First-principles data

N12-SX predicts that Ru₂Ge₃ (space group #116) (+3% biaxial strain in the (001) plane) has a computed minimum direct band gap of 0.739 eV. In the lab, unstrained Ru2Ge3 (tetragonal (high-temperature), P-4c2) shows a band gap of 0.34 eV (high-temperature phase, from resistivity, resistivity vs temperature).
HSE gives tetragonal perovskite KNbO₃ a computed minimum direct band gap of 3.906 eV.
GGA-PBEsol predicts that anti-Ruddlesden–Popper Ca₄As₂O has a computed minimum direct band gap of 1.330 eV.
GGA-PBEsol predicts that ordered SiS₀.₅Se₁.₅ (space group #5) has a computed minimum direct band gap of 2.448 eV.
HSE gives CsAu (space group #225) a computed minimum direct band gap of 2.646 eV.
LDA+SOC predicts that RbYS₂ (space group #164) (on the lattice of RbScS2) has a computed minimum direct band gap of 2.133 eV.
AM05 predicts that Mg4SSeTe2 (space group R3m) has a computed minimum direct band gap of 1.635 eV.
HSE gives In3Ga2As5 (space group R3m) a computed minimum direct band gap of 0.423 eV.
HLE17 gives La₂Pd₂O₅ (space group #84) (+3% shear strain between [001] and [110]) a computed minimum direct band gap of 1.344 eV.
HSE gives AgAlSiSe₄ (space group #82) (-1% uniaxial strain along [001]) a computed minimum direct band gap of 3.236 eV.
HSE06+D3(BJ) gives ZrTe₂S₆ (space group #12) (-2% biaxial strain in the (001) plane) a computed minimum direct band gap of 1.216 eV, an elastic strain energy of 5.071 meV atom⁻¹ and an average in-plane normal stress (+ tensile, − compressive) of -1.868 GPa.
HSE gives NaCuHgSiS₄ (space group #82) a computed minimum direct band gap of 1.957 eV and a direction-averaged hole mass m_h (harmonic mean) of 1.526 m0.
r²SCAN gives BeHgS₂ (space group #160) a computed minimum direct band gap of 1.203 eV.
optB86b-vdW gives β-Ga2O3 (space group C2/m) (+2.4% biaxial strain in the (100) plane, other dimensions held) a computed minimum direct band gap of 2.046 eV. As measured, unstrained Ga2O3 (β, monoclinic, C2/m) has a smallest direct gap of 4.76 eV.
HSE predicts that BeCd₃S₄ (space group #121) has a computed minimum direct band gap of 2.737 eV.
HISS+SOC predicts that MgGeAs2 (space group I-42d) (at 2 GPa) has a computed minimum direct band gap of 1.985 eV.